Computed values

Compound & Space group & System & Method & Remark & Result \\
\hline
Rb2VO3 & Cmcm & species: O2, start: crystal & r2SCAN+U & the crystal is unstable & exothermicity of the O2 uptake reaction 8.37 eV per molecule \\
BiCuSe2 & Pnma & - & r2SCAN+rVV10 & the crystal is unstable & exothermicity of the O2 uptake reaction 5.20 eV per molecule \\
AgAuTe4 & P2/c & - & DFT-r2SCAN & - & exothermicity of the O2 uptake reaction 3.18 eV per molecule; first-step O2 uptake by mass 9.8 % \\
Te3S9 & R3 & - & r2SCAN+rVV10 & the crystal is unstable & exothermicity of the O2 uptake reaction 3.77 eV per molecule \\
SrMgSn & Pnma & - & DFT-r2SCAN & - & exothermicity of the O2 uptake reaction 11.07 eV per molecule; first-step O2 uptake by mass 6.9 % \\
LaPt2O4 & I41/a & species: O2 & DFT-r2SCAN & - & exothermicity of the O2 uptake reaction 1.47 eV per molecule; first-step O2 uptake by mass 4.5 % \\
CuIrTe2 & P3m1 & - & r2SCAN+D4 & the crystal is unstable & exothermicity of the O2 uptake reaction 5.13 eV per molecule \\
LaTa2O6 & Cmmm & species: O2 & DFT-r2SCAN & - & exothermicity of the O2 uptake reaction 8.79 eV per molecule; first-step O2 uptake by mass 1.3 % \\
NaLaTe4 & P4/nbm & - & r2SCAN+rVV10 & the crystal is unstable & exothermicity of the O2 uptake reaction 7.31 eV per molecule \\
RbSb & P2_1/c & - & r2SCAN+rVV10 & - & exothermicity of the O2 uptake reaction 5.67 eV per molecule; first-step O2 uptake by mass 6.4 % \\
wurtz-stannite Ag2HgGeS4 & Pmn21 & - & DFT-r2SCAN & - & exothermicity of the O2 uptake reaction 4.06 eV per molecule; first-step O2 uptake by mass 3.9 % \\
lautite (CuAsS) & - & - & DFT-r2SCAN & - & exothermicity of the O2 uptake reaction 4.11 eV per molecule; first-step O2 uptake by mass 10.9 % \\
NaBaAs & P4/nmm & - & r2SCAN+rVV10 & the crystal is unstable & exothermicity of the O2 uptake reaction 7.43 eV per molecule \\
K2SbAs3Te2 & P-1 & - & r2SCAN+rVV10 & the crystal is unstable & exothermicity of the O2 uptake reaction 5.16 eV per molecule \\
HgAu2Se2 & Cmce & species: O2, start: crystal & DFT-r2SCAN & - & exothermicity of the O2 uptake reaction 2.08 eV per molecule; first-step O2 uptake by mass 3.5 % \\
DyZnSb2 & P4/nmm & - & DFT-r2SCAN & - & exothermicity of the O2 uptake reaction 9.65 eV per molecule; first-step O2 uptake by mass 3.4 % \\
Tl3PS4 & P-1 & - & DFT-r2SCAN & the crystal is unstable & exothermicity of the O2 uptake reaction 4.84 eV per molecule \\
CuCoTe4 & P2_1/c & - & r2SCAN+rVV10 & the crystal is unstable & exothermicity of the O2 uptake reaction 4.23 eV per molecule \\
MgCuSb & Pnma & - & DFT-r2SCAN & - & exothermicity of the O2 uptake reaction 9.87 eV per molecule; first-step O2 uptake by mass 7.6 % \\
KBiSe2 & R-3m & - & r2SCAN+rVV10 & - & exothermicity of the O2 uptake reaction 3.21 eV per molecule; first-step O2 uptake by mass 9.9 % \\
TlBiSe2 (thallium bismuth selenide) & R-3m & - & r2SCAN+rVV10 & - & exothermicity of the O2 uptake reaction 3.02 eV per molecule; first-step O2 uptake by mass 2.8 % \\
ErPt2B & P6222 & - & DFT-r2SCAN & - & exothermicity of the O2 uptake reaction 9.22 eV per molecule; first-step O2 uptake by mass 2.8 % \\
EuMgPd & Pnma & - & DFT-r2SCAN & - & exothermicity of the O2 uptake reaction 11.39 eV per molecule; first-step O2 uptake by mass 5.7 % \\
Cs2PdSe4 & C2/m & - & r2SCAN+rVV10 & - & exothermicity of the O2 uptake reaction 3.29 eV per molecule; first-step O2 uptake by mass 3.1 % \\
IrSiP & Pmn2_1 & - & DFT-r2SCAN & the crystal is unstable & exothermicity of the O2 uptake reaction 10.31 eV per molecule \\
BaIn2As2 & P2/m & - & r2SCAN+rVV10 & - & exothermicity of the O2 uptake reaction 6.33 eV per molecule; first-step O2 uptake by mass 1.4 % \\
RhAsTe & P2_13 & - & r2SCAN+rVV10 & - & exothermicity of the O2 uptake reaction 3.25 eV per molecule; first-step O2 uptake by mass 5.9 % \\